Calculated properties

When Cd16PdTe15 (#217) is calculated with r²SCAN, the ρ_calc is 5.70 g/cc and the cohesive energy is 2.21 eV atom⁻¹.